Task: estimate the r2SCAN meta-GGA result for the copper gold tin selenide Cu$_2$AuSnSe$_4$ (I$\bar{4}$2m).
Answer: atomic volume 23.7 Å3/atom

Task: estimate the r2SCAN meta-GGA result for the palladium platinum selenide PdPtSe$_2$ (P$\bar{4}$m2).
Answer: bare plasma frequency ω$_{pl}$ 0.90 eV, square root of the mean-square Fermi velocity 2.36 ×10⁵ m/s, bulk resistivity × electron mean free path 155 ×10⁻¹⁶ Ω m², minimum plasma frequency 0.83 eV, ħω_p (max) 1.01 eV and best-axis ρλ 118 ×10⁻¹⁶ Ω m²

Task: estimate the HSE06 hybrid DFT result for Li3Ba2USe6 (C2/m).
Answer: computed minimum vertical gap between the valence and conduction bands 2.18 eV

Q: What does r2SCAN meta-GGA give for intermetallic La$_2$CuAg (P4/mmm)?
A: The La–Cu nearest-neighbor distance is 3.15 Å and the La–Ag nearest-neighbor distance is 3.31 Å.